Simulation summary

formula, space group, case, theory, remark, work function [eV]
(010) Sc3Mn2PdGe3 surface, #38, 16.9 Å film, r²SCAN, not the ground state; doubtful, 3.4
LaCu2SnSb, -, "(110)-cut slab, about 9 Å thick ({100} on the underlying tetragonal axes)", PBEsol, -, 3.9
VCo3, -, "(0001)-cut slab, about 14 Å thick, with Fe for the outermost Co", r²SCAN, doubtful, 5.1
(001) VNi3 surface, #59, 8.7 Å film, PBEsol, -, 5.0
(10-11) Mo2O3 surface, #167, 9.7 Å film, HSE06, -, 3.9
(110) Ti2FeIn surface, #123, 8.2 Å film, PBEsol, -, 4.5
2H-VS2, #194, "2D form, 4 layers", r2SCAN+rVV10, -, 5.9
(001) Ta2WC3 surface, #139, 13.2 Å film, MVS, doubtful, 3.7
(11-20) TaWC2 surface, #187, 5.9 Å film, PBEsol, -, 4.4
TiRh2, -, "(010)-cut slab, about 8 Å thick", PBEsol, -, 4.5
Hf2SnSe5Te, #8, "2D form, 2 layers", LDA, doubtful, 5.7
Ti4SiBi2, -, "(101)-cut slab, about 9 Å thick (on the ordered crystal's own axes)", GAM, -, 3.6